Computed values

With CCSD(T)//PBE0-D3(BJ), we obtain for the gas-phase reaction BeMe2 → BeMe + Me (remark: not checked against measurements) a BDE at 298 K of 388.3 kJ mol⁻¹.

With rev-vdW-DF2, we obtain for adsorbed CHCHC on Al/Sc-terminated Al3Sc(111) (remark: this method missed its lab check) a formation energy w.r.t. CH4(g) + H2(g) of 3.59 eV.

With PBEsol, we obtain for the band of the antisymmetric Si-C stretch of CH3 bonded to Si (mixed with the rock of CH3 bonded to Si; skeletal bend at Si bonded to two C, Cl and N; one mode per cell) at the reacting site after the step N-H* + SiMe3Cl → N-SiMe2Cl* + CH4 on β-Si3N4(0001) with 6.0 NH2/nm² and 6.0 NH/nm² (1.5 nm² surface cell) (remark: the product may have lower forms) a mean bond length ⟨r⟩ of the stretching bonds of 1.863 angstrom.

Calculations on Zn on Al's site in alpha-Al2O3 (space group R-3c) (in its lowest form at each charge) with HSE06 (remark: not checked against measurements) yield a relaxation volume for q = -1, E_F at the VBM of 5.8 Å^3, a relaxation volume for q = -1, E_F at the CBM of -2.4 Å^3, a dE_f/dε_∥ ((001) biaxial strain, tension positive, charge state -1, E_F = E_VBM) of -245 meV/% and a rate of change of formation energy with axial tensile strain, stress applied along [100] only, charge -1, electron chemical potential at the valence band maximum of -86 meV/%.

Calculations on the reaction Hhfac → hfac* + H* (by O-H scission; Hhfac = hexafluoroacetylacetone (enol)) on Ru (0001), bare (surface cell area 1.01 nm²) with optB88-vdW//r2SCAN+rVV10 (remark: r2SCAN+rVV10 missed its lab check on barriers) yield an E_TS − E_IS, with the adsorbed state as initial state (IS) of 0.79 eV and a TS energy relative to separated reactants of -1.43 eV.

With ωB97M-V//r2SCAN+rVV10, we obtain for SiH3(NEt2) adsorbed on amorphous SiO2 with 4.1 OH per nm² (molecularly adsorbed at 0.69 per nm²) (remark: the same calculation in r2SCAN+rVV10 missed its lab check; one small patch, and a learned potential made the glass; the surface is metastable, as it has a lower form) an electronic adsorption energy ΔE_ads, exothermic negative of -0.92 eV.

Calculations on the reaction AlH(CH3)I* → AlHI* + CH3* on Al-terminated Al3Ti(110) with harmonic transition-state theory on optB88-vdW//rev-vdW-DF2 (remark: the same calculation in rev-vdW-DF2 missed its lab check on barriers) yield a lg(k_fwd/s⁻¹) at 200 °C of 7.7, a lg(k_fwd/s⁻¹) at 300 °C of 8.4, a lg(k_fwd/s⁻¹) at 400 °C of 8.9, a log10 of the reverse reaction rate per site in s⁻¹ at unit coverages and 300 °C of 11.8 and a log10 of the reactive sticking probability at 300 °C of 0.0.

Calculations on a Ga atom (with a share of the trapped electrons; neighbours O at 1.86 and 1.87 Å; nearest metal Ga at 2.56 Å; 3.53 Å from the defect) at an O vacancy holding one H (charge -1; as H on metal; the missing O was bonded to 1 Ga and 2 Zn; nearest metals Ga at 1.8 Å, Zn at 2.0 Å, Zn at 2.7 Å, Ga at 3.0 Å and Ga at 3.3 Å) in a-InGaZnO4 model prepared by cooling at 3 K/ps with r2SCAN ΔSCF (remark: not checked against measurements; a learned potential made the glass; metals trap two of the electrons, and in HSE06 such forms are almost never as stable as charge +1; includes a lasting rearrangement of the glass; without the cell's charged background, about 0.2 eV higher per unit of positive charge) yield a gallium 2p core-level binding energy minus its mean value in the film without defects of -0.36 eV.

With LAK, we obtain for InPt2Y (space group P6_3/mmc, #194) (geometry optimized at the r²SCAN level) a ρ₀λ product along a (constant mean free path approximation) of 12.2 ×10⁻¹⁶ Ω m², a resistivity–mean free path product for transport along c, constant-λ approximation of 17.1 ×10⁻¹⁶ Ω m² and a resistivity × mean free path (constant MFP, based on direction-averaged conductivity) of 13.5 ×10⁻¹⁶ Ω m².

Calculations on a free-standing (001) film of 5 cation layers cut from rutile (P42/mnm) SnO2 (bare) with r2SCAN+rVV10 (remark: this method missed its lab check) yield a (d_1,2 − d_bulk)/d_bulk for cation planes numbered from the surface (mean over both sides of the slab) of -15.0 % and a (d_2,3 − d_bulk)/d_bulk for cation planes numbered from the surface (mean over both sides of the slab) of 5.7 %.

Calculations on perovskite SrTiO3 with 1 Ti replaced by Zr in a supercell of 4 formula units (epitaxial (001) film, -1% misfit strain, single-domain P1 phase, pseudocubic frame with a ≤ b, at 0 K and constant strain) with LDA (remark: the same calculation in r2SCAN+rVV10 missed its lab check; for one orientation of the dopants; the cell is polar, so this may be a frozen ferroelectric's response; omits the quantum motion that keeps real SrTiO3 non-polar) yield a smallest principal static dielectric constant ε_s,min of 46.2, an intermediate principal component of the diagonalized static dielectric tensor of 259 and a largest principal static dielectric constant of 281.

Calculations on an O vacancy near the interface of GeO2 on Ge(001) (0.6 Å into the amorphous GeO2 from interface 1, total charge 0, reaction: Ge-Ge + H2 → Ge-H + H-Ge) with r2SCAN+rVV10 + transition-state theory with a kT/h prefactor (remark: one path at one site in one model; the bonds that change differ from those named; may include a change elsewhere in the stack; not checked against measurements) yield a log10(k_f/s⁻¹) with zero-point energy correction at 125 °C of 0.2, a log10(k_f/s⁻¹) with zero-point energy correction at 400 °C of 5.6, a common logarithm of the zero-point-corrected back-reaction rate in s⁻¹ at 125 °C of -8.1 and a common logarithm of the zero-point-corrected back-reaction rate in s⁻¹ at 400 °C of 0.7.